MnRuFeAl (R3m), neutral Mn-on-Al antisite, 32-atom cell, from the pure elements; PBEsol; defect formation energy 1.94 eV
ScFe2CP (Cmcm), neutral iron on the phosphorus site, 30-atom cell, from the pure elements; MS-PBEl (remark: doubtful: it includes the strain energy of another functional's geometry); defect formation energy 3.42 eV
GeSi6C (Pmm2), neutral carbon vacancy, 32-atom cell, from the pure elements; r2SCAN; defect formation energy 0.79 eV
W5Mo3 (Pmm2), neutral W-on-Mo antisite (next to 4 Mo and 4 W), 32-atom cell, W-rich; r2SCAN+SOC (remark: doubtful: it includes the strain energy of another functional's geometry); defect formation energy 0.01 eV
Y2Sc5GaN8 (C222), neutral native nitrogen interstitial, 32-atom cell, from the pure elements; PBEsol; defect formation energy 1.34 eV
CdHg3Se2Te2 (R3m), neutral Hg vacancy (next to 1 Se and 3 Te), 32-atom cell, from the pure elements; PBEsol (remark: doubtful); defect formation energy 1.21 eV
CaMg6La (P-6m2), neutral magnesium on the lanthanum site, 48-atom cell, from the pure elements; PET-MAD-S 1.6 (machine-learned potential); defect formation energy 0.64 eV
GaAl6Sb7 (R3m), neutral antimony vacancy (site 2 of 7), 42-atom cell, from the pure elements; optB88-vdW (remark: doubtful: it includes the strain energy of another functional's geometry); defect formation energy 3.11 eV
HfZrMoIr (F-43m), neutral iridium vacancy, 32-atom cell, from the pure elements; r2SCAN; defect formation energy 4.42 eV
InGa2AlP4 (I-4), neutral aluminum vacancy, 40-atom cell, from the pure elements; HSE06 (remark: doubtful: it includes the strain energy of another functional's geometry); defect formation energy 5.66 eV
Sc4HfTiO10 (Cm), neutral scandium vacancy (site 3 of 4), 48-atom cell, from the pure elements; WC (remark: doubtful: it includes the strain energy of another functional's geometry); defect formation energy 14.40 eV
VCdI4, neutral Cd vacancy in a sheet, 36-atom cell, from the pure elements; HSE06 (remark: doubtful: it includes the strain energy of another functional's geometry); defect formation energy 2.80 eV
CsKSiH6 (F-43m), neutral native hydrogen interstitial, 72-atom cell, from the pure elements; PBEsol; defect formation energy 1.13 eV
YAgAl2 (C2/m), neutral yttrium vacancy (16-fold site), 36-atom cell, from the pure elements; r2SCAN+rVV10; defect formation energy 2.95 eV
Hf2Zr2S5Se3 (P3m1), neutral S vacancy (site 2 of 5), 36-atom cell, from the pure elements; SevenNet-l3i5+D3(BJ) (machine-learned potential); defect formation energy 3.52 eV
Y3Fe2Co6Ni (C2/m), neutral iron vacancy, 36-atom cell, from the pure elements; r2SCAN; defect formation energy 1.12 eV
MnCoAl12 (Amm2), neutral aluminum vacancy (next to 10 Al and 1 Mn), 42-atom cell, from the pure elements; LDA (remark: doubtful: it includes the strain energy of another functional's geometry); defect formation energy 0.57 eV
In2AlPSb2 (P3m1), neutral phosphorus vacancy (next to 4 In), 48-atom cell, from the pure elements; r2SCAN-L (remark: doubtful: it includes the strain energy of another functional's geometry); defect formation energy 1.81 eV
Mg14NbBi (P-6m2), neutral magnesium vacancy (next to 12 Mg), 48-atom cell, from the pure elements; OFR2 (remark: doubtful: it includes the strain energy of another functional's geometry); defect formation energy 0.63 eV
Mg4In4Sn (I4/mmm), neutral native tin interstitial, 27-atom cell, from the pure elements; PBEsol; defect formation energy 2.07 eV
Zr4O (Pm-3m), neutral zirconium vacancy (14-fold site), 40-atom cell, O-rich; HSE06 (remark: doubtful: it includes the strain energy of another functional's geometry); defect formation energy 1.45 eV
NpAu2Si2 (I4/mmm), neutral silicon on the gold site, 25-atom cell, from the pure elements; PBEsol+D3(BJ)-ATM (remark: doubtful: it includes the strain energy of another functional's geometry); defect formation energy 0.82 eV
La6PtZn5 (C2/m), neutral zinc vacancy (next to 8 La, 2 Pt and 4 Zn), 36-atom cell, from the pure elements; AM05 (remark: doubtful: it includes the strain energy of another functional's geometry); defect formation energy 1.14 eV
YNiZnSi2 (I-4m2), neutral native zinc interstitial, 25-atom cell, from the pure elements; r2SCAN; defect formation energy 3.28 eV